one V adatom on O/TiN(111) (θ_O = 1 ML, O on the sites of the next N layer) / transition-state theory on rev-vdW-DF2 with r²SCAN+rVV10's prefactor (remark: the same calculation in r2SCAN+rVV10 missed its lab check on barriers; functionals disagree on its spin; an idealized termination) / single-path hopping rate in the most favourable direction at 25 °C: 2.4e-05 s⁻¹ / single-path hopping rate in the most favourable direction at 100 °C: 0.074 s⁻¹ / single-path hopping rate in the most favourable direction at 250 °C: 700 s⁻¹ / single-path hopping rate in the most favourable direction at 400 °C: 110000 s⁻¹
individual Y atom on the (111) surface of Pd / transition-state theory on PBEsol (remark: the same calculation in r2SCAN+rVV10 missed its lab check on barriers; only a scale, as the barrier is under 3 kT) / single-path hopping rate in the most favourable direction at 250 °C: 1.4e+11 s⁻¹ / single-path hopping rate in the most favourable direction at 400 °C: 2.5e+11 s⁻¹
single ruthenium adatom on the (111) surface of copper with quarter-monolayer iodine coverage / transition-state theory on RPBE with r²SCAN+rVV10's prefactor (remark: not checked against measurements; the adatom is metastable, as it's lower once it enters or rearranges the surface; functionals disagree on its spin; the added element's arrangement is assumed; only a scale, as the barrier is under 3 kT) / single-path hopping rate in the most favourable direction at 250 °C: 3.4e+11 s⁻¹
individual Nb atom on the (0001) surface of Zr / transition-state theory on PBEsol (remark: the same calculation in r2SCAN+rVV10 missed its lab check on barriers) / single-path hopping rate in the most favourable direction at 25 °C: 1.2e+09 s⁻¹ / single-path hopping rate in the most favourable direction at 100 °C: 4.7e+09 s⁻¹ / single-path hopping rate in the most favourable direction at 250 °C: 2.3e+10 s⁻¹ / single-path hopping rate in the most favourable direction at 400 °C: 5.5e+10 s⁻¹
a single Cu adatom on monolayer WSe2 under 1.5% of biaxial tension / transition-state theory on HSE06//r²SCAN+rVV10 with r²SCAN+rVV10's prefactor (remark: the same calculation in r2SCAN+rVV10 missed its lab check on barriers; only a scale, as the barrier is under 3 kT) / single-path hopping rate in the most favourable direction at 250 °C: 3.8e+11 s⁻¹ / single-path hopping rate in the most favourable direction at 400 °C: 6.8e+11 s⁻¹
single P adatom on 1L-MoTe$_{2}$ / transition-state theory on r²SCAN+rVV10 (remark: this method missed its lab check on barriers) / single-path hopping rate in the most favourable direction at 25 °C: 9e+06 s⁻¹ / single-path hopping rate in the most favourable direction at 100 °C: 9e+07 s⁻¹ / single-path hopping rate in the most favourable direction at 250 °C: 1.2e+09 s⁻¹ / single-path hopping rate in the most favourable direction at 400 °C: 5.3e+09 s⁻¹
individual Pt atom on the (100) surface of Au / transition-state theory on RPBE with r²SCAN+rVV10's prefactor (remark: the same calculation in r2SCAN+rVV10 missed its lab check on barriers) / single-path hopping rate in the most favourable direction at 25 °C: 1e-06 s⁻¹ / single-path hopping rate in the most favourable direction at 100 °C: 0.0051 s⁻¹ / single-path hopping rate in the most favourable direction at 250 °C: 83 s⁻¹ / single-path hopping rate in the most favourable direction at 400 °C: 18000 s⁻¹
one Mn adatom on the Ta(110) surface biaxially compressed by 3% / transition-state theory on RPBE with r²SCAN+rVV10's prefactor (remark: not checked against measurements) / single-path hopping rate in the most favourable direction at 25 °C: 5.7e+07 s⁻¹ / single-path hopping rate in the most favourable direction at 100 °C: 4.9e+08 s⁻¹ / single-path hopping rate in the most favourable direction at 250 °C: 5.6e+09 s⁻¹ / single-path hopping rate in the most favourable direction at 400 °C: 2.2e+10 s⁻¹